Relaxed structures from a DFT study of an N vacancy near the interface of SiO2 on the polar faces of GaN

They can include metastable forms and reference structures, such as a clean host or a free molecule. Learned potentials proposed many of the starting structures, and made any amorphous part.

A periodic cell (Ga79H6N74O73Si33, charge -2, net moment 1 μB), relaxed in r2SCAN:
265
Lattice="11.4786 0 0 -0.4415 11.4701 0 0.483 -0.349 25.1699" pbc="T T T"
N 2.231 8.863 0.384
N 8.491 7.204 0.468
N 9.358 4.188 0.679
N 6.235 4.861 0.725
N 3.164 5.716 0.67
N 0.109 6.491 0.693
N 4.551 11.148 0.693
N 1.866 0.469 0.837
N 10.686 9.585 0.821
N 7.704 10.365 0.843
N 10.293 1.198 0.915
N 7.175 1.916 0.909
N 0.986 3.471 0.851
N 4.081 2.724 0.974
Ga 7.986 5.456 1.235
Ga 5.006 6.368 1.214
Ga 1.886 7.082 1.232
Ga 10.242 7.748 1.233
Ga 4.109 9.268 1.204
Ga 11.101 4.754 1.344
Ga 1.013 10.095 1.311
Ga 6.736 0.107 1.429
Ga 3.685 0.895 1.399
Ga 8.951 2.446 1.434
Ga 2.747 4.014 1.435
Ga 7.105 8.535 1.352
Ga 0.544 1.712 1.503
Ga 5.853 3.197 1.527
Ga 9.425 10.896 1.502
N 8.054 5.521 3.235
N 4.984 6.309 3.223
N 1.887 7.075 3.225
N 10.248 7.794 3.231
N 11.134 4.744 3.306
N 7.206 8.573 3.334
N 4.075 9.367 3.295
N 1.008 10.092 3.274
N 6.746 0.148 3.377
N 3.656 0.923 3.362
N 0.573 1.699 3.422
N 8.94 2.461 3.387
N 5.852 3.216 3.439
N 2.755 4.008 3.367
N 9.409 10.87 3.424
Ga 6.293 5.045 3.932
Ga 3.228 5.814 3.901
Ga 0.119 6.544 3.887
Ga 8.505 7.281 3.935
Ga 5.405 8.084 3.908
Ga 2.341 8.838 3.931
Ga 10.732 9.556 3.942
Ga 1.896 0.393 3.977
Ga 10.277 1.194 4.024
Ga 7.178 1.931 4.016
Ga 4.068 2.712 4.009
Ga 0.991 3.501 3.99
Ga 9.361 4.267 3.951
Ga 7.631 10.342 3.998
Ga 4.53 11.109 3.986
N 1.887 0.396 5.927
N 0.992 3.482 5.924
N 9.366 4.263 5.907
N 6.296 5.028 5.898
N 3.232 5.787 5.864
N 0.126 6.538 5.866
N 8.508 7.29 5.903
N 5.424 8.065 5.89
N 2.337 8.844 5.894
N 10.742 9.572 5.898
N 7.633 10.348 5.948
N 4.542 11.12 5.945
N 10.281 1.183 5.971
N 7.169 1.94 5.951
N 4.07 2.715 5.957
Ga 8.935 2.471 6.538
Ga 5.853 3.246 6.548
Ga 2.749 4.024 6.545
Ga 11.142 4.752 6.524
Ga 1.909 7.055 6.498
Ga 10.27 7.804 6.535
Ga 6.748 0.151 6.584
Ga 3.647 0.911 6.569
Ga 0.591 1.691 6.567
Ga 8.043 5.526 6.581
Ga 4.981 6.296 6.566
Ga 7.18 8.56 6.569
Ga 4.109 9.326 6.563
Ga 1.013 10.091 6.582
Ga 9.414 10.835 6.551
N 1.935 7.056 8.426
N 6.763 0.15 8.532
N 3.643 0.909 8.515
N 0.604 1.68 8.524
N 8.922 2.465 8.466
N 5.844 3.244 8.499
N 2.719 4.022 8.489
N 11.14 4.728 8.47
N 4.988 6.286 8.528
N 10.264 7.807 8.49
N 7.194 8.566 8.532
N 4.129 9.321 8.517
N 9.441 10.822 8.499
N 8.03 5.517 8.55
N 1.022 10.098 8.551
Ga 10.267 1.184 9.018
Ga 0.169 6.536 8.997
Ga 7.16 1.958 9.131
Ga 4.05 2.736 9.061
Ga 9.372 4.233 9.127
Ga 1.909 0.399 9.223
Ga 0.98 3.472 9.178
Ga 6.258 5.003 9.239
Ga 3.219 5.786 9.174
Ga 8.505 7.296 9.192
Ga 5.441 8.055 9.238
Ga 2.366 8.809 9.169
Ga 10.757 9.553 9.205
Ga 7.672 10.348 9.159
Ga 4.54 11.109 9.154
N 10.235 1.191 10.898
N 3.987 2.767 10.949
N 0.229 6.525 10.865
N 7.136 1.97 11.08
N 9.362 4.212 11.067
N 3.234 5.768 11.099
N 2.388 8.802 11.081
N 7.743 10.374 11.106
N 4.545 11.15 11.094
N 0.907 3.436 11.203
N 8.523 7.272 11.177
N 5.497 8.046 11.204
N 10.796 9.498 11.244
N 1.928 0.406 11.282
N 6.221 4.959 11.255
Ga 11.114 4.848 11.595
Ga 10.359 7.613 11.645
Ga 6.78 0.158 11.671
Ga 3.763 1.028 11.697
Ga 0.444 1.576 11.691
Ga 8.924 2.422 11.669
Ga 5.723 3.124 11.72
Ga 9.537 10.907 11.674
Ga 2.726 4.011 11.791
Ga 8.021 5.456 11.763
Ga 1.913 7.03 11.771
Ga 4.925 6.303 11.941
Ga 7.251 8.621 11.86
Ga 4.13 9.345 11.878
Ga 1.127 10.015 11.905
O 10.661 6.016 13.068
O 10.962 0.327 13.191
O 4.892 2.065 13.211
H 2.713 3.945 13.319
H 1.7 6.913 13.281
O 6.731 -0.052 13.442
O 8.985 2.038 13.448
O 8.198 5.298 13.559
O 7.44 8.987 13.652
O 1.414 9.751 13.684
O 4.798 6.361 13.788
Si 9.62 5.577 14.238
Si 9.843 0.944 14.256
Si 7.1 10.399 14.375
Si 4.973 2.421 14.807
O 8.52 11.148 14.787
O 6.079 3.63 14.889
Si 2.38 9.489 14.931
O 10.136 4.27 15.02
O 3.159 8.072 14.963
O 3.515 10.663 14.983
Si 3.944 6.673 15.118
O 3.528 2.913 15.35
O 9.626 6.844 15.257
O 2.833 5.487 15.354
O 10.607 1.686 15.48
O 0.994 3.512 15.704
O 6.106 10.239 15.665
O 5.433 1.195 15.751
Si 2.511 4.02 15.944
Si 10.906 3.209 15.953
O 7.39 5.83 16.037
Si 4.744 11.07 15.957
Si 6.799 4.303 16.171
O 1.535 9.556 16.306
Si 8.534 6.943 16.428
O 4.816 6.776 16.534
O 7.924 3.283 16.719
O 8.185 8.516 16.666
O 10.503 9.861 16.864
O 5.651 4.432 17.317
O 10.372 3.336 17.5
O 2.643 4.089 17.536
Si 0.502 9.576 17.509
Si 9.02 9.648 17.488
O 4.289 10.753 17.48
O 8.103 10.971 17.688
Si 5.295 5.931 17.85
O 9.143 6.463 17.852
Si 8.838 3.198 18.062
O 0.537 8.153 18.314
O 0.922 10.782 18.529
O 6.627 6.435 18.68
O 8.582 1.816 18.846
Si 2.783 4.849 18.935
O 4.091 5.814 18.918
Si 4.89 -0.197 18.999
Si 8.015 0.312 19.005
O 9.375 9.196 19.011
O 8.377 4.367 19.098
Si 8.162 5.977 19.054
O 6.425 0.278 19.17
O 3.982 1.138 19.188
O 1.494 5.787 19.222
Si 1.016 7.288 19.606
O 2.966 3.639 19.977
O 4.036 10.05 20.008
Si 1.212 -0.145 20.055
O 2.292 8.042 20.247
O 1.677 1.392 20.268
Si 3.17 2.065 20.256
O 8.159 11.07 20.346
O 8.62 6.645 20.439
Si 9.452 10.106 20.36
O 10.705 11.12 20.462
O 11.251 7.108 20.648
Si 2.89 9.372 20.958
O 1.688 10.452 21.05
Si 9.794 7.36 21.303
O 9.541 8.954 21.468
O 4.062 2.068 21.593
O 5.286 -0.127 22.439
O 3.279 8.931 22.478
Si 4.851 1.377 22.81
O 9.651 6.752 22.812
O 1.126 7.627 23.43
O 6.088 2.139 23.527
O 4.862 4.318 23.546
O 11.018 4.596 23.51
O 2.261 4.952 23.511
O 9.776 2.213 23.596
O 8.324 4.345 23.575
O 6.986 6.551 23.599
O 4.23 6.777 23.621
O 1.097 1.184 23.719
O 7.718 -0.313 23.768
Si 2.267 8.7 23.77
O 8.301 8.653 23.756
O 1.631 10.213 23.82
O 9.869 10.665 23.813
O 3.66 1.073 23.928
Ga 0.741 5.887 23.91
Si 8.517 7.08 23.934
Ga 5.543 10.631 23.937
Si 9.762 3.755 24.024
Ga 6.584 3.917 23.977
Ga 10.84 0.888 24.122
Si 3.712 5.282 24.054
O 5.628 8.831 24.103
Si 2.294 0.282 24.25
Si 8.411 10.162 24.249
Si 5.652 7.266 24.262
H 1.488 3.071 24.997
H 11.109 9.365 24.976
H 7.618 1.525 25.053
H 4.613 2.386 25.128

A periodic cell (Ga79H6N74O73Si33, charge -2, net moment 1 μB), relaxed in r2SCAN:
265
Lattice="11.4786 0 0 -0.4415 11.4701 0 0.483 -0.349 25.1699" pbc="T T T"
N 2.416 8.82 0.449
N 8.336 7.285 0.508
N 9.348 4.224 0.664
N 6.236 4.837 0.709
N 3.092 5.675 0.656
N 0.066 6.509 0.692
N 4.593 11.219 0.674
N 1.885 0.456 0.843
N 0.964 3.461 0.845
N 10.741 9.579 0.812
N 7.757 10.434 0.839
N 10.312 1.212 0.899
N 7.199 1.956 0.892
N 4.078 2.73 0.973
Ga 4.955 6.259 1.121
Ga 7.965 5.481 1.236
Ga 1.864 7.074 1.242
Ga 10.179 7.768 1.232
Ga 4.387 9.342 1.216
Ga 11.092 4.761 1.344
Ga 1.097 10.057 1.303
Ga 6.778 0.161 1.416
Ga 3.697 0.9 1.397
Ga 8.973 2.468 1.419
Ga 2.72 3.988 1.442
Ga 6.936 8.71 1.41
Ga 0.559 1.698 1.499
Ga 5.853 3.189 1.527
Ga 9.477 10.904 1.492
N 8.05 5.523 3.232
N 4.978 6.299 3.174
N 1.886 7.061 3.226
N 10.246 7.794 3.226
N 11.134 4.74 3.304
N 4.091 9.341 3.267
N 1.024 10.082 3.27
N 6.761 0.15 3.367
N 3.669 0.911 3.359
N 0.583 1.693 3.418
N 8.949 2.462 3.376
N 5.855 3.211 3.436
N 2.755 3.994 3.369
N 7.217 8.577 3.366
N 9.428 10.87 3.417
Ga 9.359 4.268 3.948
Ga 6.286 5.045 3.918
Ga 3.233 5.803 3.891
Ga 0.116 6.542 3.884
Ga 8.508 7.284 3.933
Ga 5.417 8.064 3.904
Ga 2.356 8.828 3.916
Ga 10.746 9.553 3.935
Ga 1.905 0.382 3.971
Ga 10.286 1.193 4.019
Ga 7.188 1.931 4.013
Ga 4.073 2.7 4.008
Ga 0.989 3.495 3.991
Ga 7.649 10.345 4
Ga 4.546 11.092 3.97
N 1.892 0.39 5.922
N 7.174 1.937 5.947
N 0.993 3.477 5.923
N 9.367 4.259 5.903
N 6.296 5.025 5.888
N 3.236 5.779 5.856
N 0.128 6.534 5.862
N 8.513 7.284 5.904
N 5.426 8.053 5.886
N 2.346 8.837 5.883
N 10.749 9.567 5.893
N 7.641 10.348 5.949
N 4.549 11.108 5.93
N 10.286 1.18 5.967
N 4.074 2.707 5.955
Ga 8.94 2.468 6.535
Ga 5.856 3.243 6.542
Ga 2.752 4.018 6.54
Ga 11.144 4.749 6.522
Ga 1.913 7.049 6.491
Ga 10.273 7.8 6.532
Ga 9.422 10.832 6.548
Ga 6.753 0.147 6.578
Ga 3.653 0.901 6.56
Ga 0.596 1.685 6.564
Ga 8.043 5.522 6.576
Ga 4.982 6.288 6.566
Ga 7.185 8.556 6.56
Ga 4.114 9.317 6.559
Ga 1.021 10.083 6.574
N 1.937 7.051 8.42
N 6.765 0.147 8.526
N 3.647 0.902 8.508
N 0.608 1.675 8.521
N 8.925 2.462 8.463
N 5.846 3.241 8.493
N 2.722 4.018 8.485
N 11.142 4.724 8.468
N 8.031 5.512 8.547
N 4.99 6.281 8.526
N 10.268 7.804 8.488
N 7.196 8.562 8.526
N 4.132 9.316 8.513
N 1.026 10.092 8.546
N 9.446 10.818 8.496
Ga 10.27 1.18 9.016
Ga 0.172 6.532 8.995
Ga 7.162 1.955 9.127
Ga 4.052 2.73 9.054
Ga 9.373 4.23 9.125
Ga 4.543 11.104 9.15
Ga 1.912 0.393 9.219
Ga 0.982 3.468 9.175
Ga 6.26 4.998 9.237
Ga 3.221 5.781 9.172
Ga 8.507 7.292 9.187
Ga 5.444 8.05 9.235
Ga 2.369 8.804 9.167
Ga 10.762 9.549 9.203
Ga 7.675 10.344 9.153
N 10.236 1.188 10.896
N 3.988 2.762 10.943
N 0.23 6.521 10.863
N 7.136 1.967 11.075
N 9.363 4.211 11.066
N 3.235 5.764 11.097
N 2.389 8.799 11.08
N 7.744 10.371 11.1
N 4.546 11.147 11.089
N 0.907 3.433 11.201
N 8.523 7.27 11.172
N 5.498 8.043 11.201
N 10.797 9.495 11.242
N 1.929 0.401 11.279
N 6.221 4.956 11.255
Ga 11.114 4.846 11.596
Ga 10.359 7.61 11.643
Ga 6.782 0.155 11.664
Ga 3.763 1.024 11.691
Ga 0.445 1.573 11.689
Ga 8.924 2.42 11.666
Ga 5.722 3.121 11.718
Ga 9.538 10.904 11.67
Ga 2.727 4.006 11.789
Ga 8.021 5.455 11.762
Ga 1.914 7.025 11.77
Ga 4.926 6.3 11.941
Ga 7.253 8.618 11.854
Ga 4.131 9.342 11.877
Ga 1.128 10.011 11.908
O 10.657 6.021 13.068
O 10.962 0.328 13.19
O 4.889 2.075 13.211
H 2.716 3.938 13.317
H 1.7 6.907 13.28
O 6.731 -0.053 13.435
O 8.983 2.038 13.444
O 8.193 5.309 13.561
O 7.442 8.987 13.646
O 1.403 9.743 13.69
O 4.797 6.363 13.789
Si 9.616 5.581 14.24
Si 9.841 0.944 14.254
Si 7.099 10.399 14.368
Si 4.968 2.428 14.808
O 8.518 11.148 14.784
O 6.071 3.639 14.896
Si 2.37 9.485 14.937
O 10.132 4.268 15.012
O 3.157 8.072 14.964
O 3.502 10.663 14.982
Si 3.942 6.673 15.12
O 9.626 6.839 15.27
O 3.526 2.916 15.363
O 2.83 5.487 15.353
O 10.602 1.687 15.48
O 5.432 1.195 15.741
O 0.989 3.512 15.7
O 6.1 10.237 15.655
Si 10.902 3.211 15.949
Si 2.504 4.024 15.949
Si 4.74 11.07 15.945
O 7.384 5.836 16.047
Si 6.791 4.31 16.179
O 1.529 9.54 16.318
Si 8.531 6.946 16.438
O 4.81 6.776 16.539
O 7.918 3.29 16.721
O 8.185 8.52 16.667
O 10.502 9.866 16.881
O 5.644 4.436 17.327
O 10.368 3.344 17.496
O 2.618 4.107 17.542
Si 0.498 9.562 17.525
Si 9.015 9.652 17.495
O 4.29 10.758 17.469
O 8.097 10.974 17.689
Si 5.285 5.934 17.859
O 9.132 6.473 17.868
Si 8.835 3.205 18.062
O 0.508 8.136 18.328
O 0.934 10.754 18.554
O 6.616 6.436 18.695
O 8.58 1.822 18.842
Si 2.766 4.856 18.947
O 4.075 5.82 18.923
Si 4.884 -0.188 18.985
Si 8.01 0.321 19.003
O 9.359 9.2 19.02
O 8.373 4.37 19.102
Si 8.152 5.98 19.068
O 6.419 0.287 19.166
O 3.975 1.147 19.171
O 1.477 5.786 19.261
Si 0.99 7.289 19.632
O 2.961 3.638 19.979
O 4.025 10.057 19.985
Si 1.215 -0.155 20.075
Si 3.164 2.062 20.249
O 1.672 1.388 20.263
O 2.267 8.059 20.251
O 8.156 11.087 20.347
Si 9.44 10.111 20.367
O 8.611 6.636 20.461
O 10.707 11.108 20.475
O 11.233 7.121 20.693
Si 2.895 9.38 20.954
O 1.699 10.465 21.085
Si 9.765 7.37 21.336
O 9.505 8.963 21.48
O 4.06 2.052 21.584
O 5.29 -0.145 22.428
O 3.349 8.921 22.443
Si 4.853 1.359 22.798
O 9.598 6.808 22.864
O 6.084 2.139 23.501
O 10.974 4.645 23.47
O 2.203 4.846 23.511
O 1.242 7.594 23.481
O 9.811 2.229 23.596
O 4.856 4.338 23.555
O 8.303 4.336 23.55
O 6.919 6.58 23.56
O 4.092 6.75 23.553
O 1.123 1.089 23.683
O 7.699 -0.299 23.765
Si 2.428 8.629 23.792
O 8.184 8.702 23.753
O 9.866 10.67 23.78
O 3.676 1.064 23.928
Ga 0.738 5.876 23.915
O 1.764 10.138 23.883
Ga 5.542 10.601 23.924
Si 9.749 3.775 24.008
Ga 6.577 3.897 23.964
Si 3.644 5.236 24.038
Si 8.427 7.137 23.95
Ga 10.862 0.886 24.109
Si 5.533 7.183 24.228
O 5.471 8.78 24.197
Si 8.411 10.198 24.25
Si 2.333 0.233 24.254
H 7.632 1.553 25.038
H 1.483 3.076 24.991
H 11.17 9.353 24.966
H 4.604 2.385 25.126

A periodic cell (Ga79H6N74O73Si33, charge -1), relaxed in r2SCAN:
265
Lattice="11.4786 0 0 -0.4415 11.4701 0 0.483 -0.349 25.1699" pbc="T T T"
N 2.217 8.873 0.383
N 8.52 7.183 0.512
N 4.595 11.16 0.511
N 9.415 4.18 0.709
N 3.38 5.855 0.725
N 0.16 6.49 0.737
N 1.883 0.468 0.84
N 6.294 4.84 0.78
Ga 4.168 9.277 0.82
N 10.315 1.187 0.941
N 7.214 1.9 0.922
N 1.068 3.501 0.867
N 10.697 9.572 0.858
N 7.672 10.25 0.888
N 4.122 2.733 0.959
Ga 3.725 0.88 1.313
Ga 8.048 5.43 1.28
Ga 1.936 7.088 1.26
Ga 10.268 7.737 1.257
Ga 1.022 10.102 1.331
Ga 6.746 0.071 1.365
Ga 2.843 4.077 1.421
Ga 11.156 4.749 1.372
Ga 5.254 6.369 1.426
Ga 0.581 1.726 1.502
Ga 8.983 2.436 1.458
Ga 5.895 3.166 1.548
Ga 7.073 8.332 1.454
Ga 9.414 10.866 1.513
N 4.145 9.284 3.129
N 1.926 7.042 3.249
N 6.77 0.112 3.343
N 3.699 0.881 3.311
N 11.17 4.723 3.333
N 8.088 5.492 3.28
N 10.278 7.77 3.26
N 1.045 10.067 3.288
N 0.607 1.682 3.425
N 8.968 2.438 3.411
N 2.797 3.984 3.363
N 5.015 6.237 3.391
N 7.243 8.54 3.409
N 9.438 10.849 3.439
N 5.89 3.18 3.461
Ga 0.152 6.527 3.902
Ga 5.435 8.049 3.935
Ga 2.413 8.817 3.88
Ga 10.764 9.536 3.949
Ga 4.559 11.037 3.905
Ga 1.937 0.374 3.953
Ga 10.312 1.171 4.026
Ga 7.204 1.882 4.013
Ga 4.101 2.669 3.991
Ga 1.032 3.478 3.988
Ga 9.399 4.238 3.976
Ga 6.342 4.986 4.002
Ga 3.248 5.771 3.951
Ga 8.544 7.251 3.977
Ga 7.656 10.32 3.993
N 1.914 0.376 5.917
N 1.02 3.457 5.93
N 9.395 4.235 5.933
N 3.245 5.755 5.91
N 0.151 6.517 5.886
N 8.535 7.261 5.943
N 5.443 8.046 5.928
N 2.377 8.823 5.875
N 10.767 9.55 5.912
N 4.562 11.077 5.907
N 10.309 1.158 5.981
N 7.193 1.903 5.958
N 4.095 2.684 5.953
N 6.332 4.988 5.957
N 7.657 10.326 5.958
Ga 3.675 0.879 6.54
Ga 8.958 2.441 6.542
Ga 11.172 4.727 6.531
Ga 1.93 7.038 6.498
Ga 10.297 7.783 6.548
Ga 6.765 0.118 6.569
Ga 0.617 1.667 6.561
Ga 5.876 3.204 6.556
Ga 2.772 3.988 6.553
Ga 8.078 5.496 6.612
Ga 5.004 6.264 6.57
Ga 7.209 8.541 6.571
Ga 4.13 9.306 6.57
Ga 1.042 10.07 6.558
Ga 9.436 10.815 6.554
N 1.946 7.04 8.436
N 6.777 0.127 8.537
N 3.66 0.89 8.505
N 0.623 1.66 8.529
N 8.937 2.442 8.478
N 5.859 3.215 8.512
N 2.737 4 8.501
N 11.159 4.706 8.483
N 5.006 6.261 8.546
N 10.283 7.789 8.508
N 9.452 10.803 8.512
N 8.051 5.496 8.581
N 7.216 8.548 8.55
N 4.141 9.307 8.558
N 1.034 10.082 8.551
Ga 10.285 1.164 9.023
Ga 0.179 6.512 9.004
Ga 7.178 1.935 9.136
Ga 4.065 2.715 9.061
Ga 9.392 4.207 9.137
Ga 2.35 8.787 9.144
Ga 4.559 11.122 9.128
Ga 1.925 0.385 9.216
Ga 0.996 3.453 9.18
Ga 6.278 4.972 9.24
Ga 3.231 5.765 9.174
Ga 8.528 7.276 9.205
Ga 5.477 8.017 9.204
Ga 10.766 9.536 9.208
Ga 7.688 10.331 9.174
N 10.247 1.176 10.907
N 3.997 2.749 10.949
N 0.236 6.512 10.874
N 7.135 1.946 11.091
N 9.37 4.194 11.081
N 3.237 5.759 11.102
N 2.383 8.791 11.101
N 7.751 10.36 11.131
N 4.543 11.143 11.116
N 0.916 3.426 11.211
N 8.521 7.264 11.192
N 5.497 8.042 11.235
N 1.939 0.397 11.292
N 6.225 4.945 11.26
N 10.803 9.479 11.252
Ga 4.14 9.331 11.48
Ga 11.118 4.834 11.61
Ga 6.807 0.15 11.709
Ga 3.756 1.038 11.742
Ga 0.453 1.574 11.686
Ga 8.931 2.405 11.677
Ga 5.728 3.11 11.727
Ga 10.362 7.591 11.668
Ga 9.548 10.897 11.692
Ga 2.733 3.993 11.792
Ga 8.027 5.44 11.767
Ga 1.906 6.99 11.789
Ga 7.279 8.611 11.9
Ga 1.102 10.025 11.921
Ga 4.923 6.26 11.955
O 10.644 6.023 13.069
O 10.932 0.285 13.212
O 4.871 2.04 13.216
H 2.743 3.936 13.317
H 1.689 6.923 13.297
O 8.929 1.978 13.442
O 6.63 -0.162 13.452
O 8.18 5.3 13.56
O 7.382 8.937 13.7
O 1.443 9.769 13.676
O 4.793 6.369 13.784
Si 9.601 5.575 14.244
Si 9.806 0.909 14.268
Si 7.046 10.355 14.421
Si 4.945 2.428 14.815
O 8.464 11.122 14.788
O 6.047 3.639 14.869
O 3.166 8.092 14.896
O 10.116 4.247 14.984
Si 2.363 9.496 14.954
O 3.505 10.663 14.988
Si 3.919 6.677 15.106
O 3.499 2.924 15.347
O 2.798 5.496 15.312
O 9.611 6.835 15.265
O 10.57 1.671 15.476
O 0.964 3.5 15.678
O 6.061 10.237 15.722
O 5.416 1.207 15.755
Si 10.877 3.197 15.941
Si 2.472 4.035 15.928
O 7.353 5.847 16.019
Si 4.707 11.091 15.998
Si 6.762 4.321 16.158
O 1.506 9.529 16.314
Si 8.502 6.953 16.424
O 4.77 6.793 16.522
O 8.164 8.531 16.641
O 7.886 3.301 16.704
O 10.471 9.883 16.864
O 5.6 4.449 17.29
O 10.334 3.343 17.48
O 2.585 4.142 17.515
Si 0.465 9.602 17.521
Si 8.986 9.659 17.487
O 4.196 10.827 17.508
O 8.074 10.984 17.68
Si 5.247 5.944 17.841
O 9.099 6.477 17.85
Si 8.8 3.209 18.05
O 0.479 8.199 18.351
O 0.891 10.831 18.508
O 6.58 6.442 18.66
O 8.544 1.827 18.831
Si 2.718 4.895 18.92
O 4.038 5.843 18.902
Si 4.841 -0.161 19.045
Si 7.977 0.323 18.997
Si 8.113 5.988 19.046
O 9.321 9.195 19.007
O 6.387 0.289 19.146
O 8.337 4.378 19.084
O 1.433 5.833 19.213
O 3.961 1.179 19.311
Si 0.94 7.317 19.638
Si 1.153 -0.1 20.037
O 2.881 3.686 19.956
O 3.98 10.057 20.011
O 1.594 1.444 20.256
Si 3.083 2.128 20.304
O 2.21 8.069 20.298
O 8.111 11.08 20.34
O 8.547 6.658 20.434
Si 9.397 10.105 20.357
O 10.652 11.122 20.439
O 11.172 7.11 20.671
Si 2.82 9.416 20.964
O 1.638 10.518 21.039
Si 9.708 7.363 21.324
O 9.478 8.964 21.477
O 3.883 2.232 21.7
O 5.388 0.127 22.234
O 3.171 9.035 22.505
Si 4.796 1.497 22.801
O 9.517 6.725 22.813
O 5.795 9.008 22.97
O 1.067 7.621 23.438
O 4.973 4.548 23.47
O 11.051 4.619 23.529
O 5.985 2.259 23.606
O 9.765 2.251 23.619
O 4.191 6.965 23.626
Ga 5.636 10.697 23.634
O 8.349 4.451 23.654
O 2.363 5.007 23.67
O 7.806 -0.253 23.839
O 1.091 1.225 23.753
O 8.323 8.647 23.797
Si 2.177 8.718 23.779
O 3.675 0.957 23.909
O 6.83 6.699 23.922
O 1.485 10.204 23.867
O 9.901 10.655 23.9
Ga 6.598 4.01 24.026
Ga 0.788 5.883 23.956
Si 8.456 7.068 24.003
Si 5.553 7.8 23.962
Ga 10.827 0.908 24.141
Si 9.787 3.793 24.055
Si 3.833 5.442 24.094
Si 2.262 0.268 24.253
Si 8.436 10.14 24.305
H 1.554 3.102 25.013
H 11.12 9.357 25.014
H 7.666 1.533 25.067
H 4.731 2.407 25.116
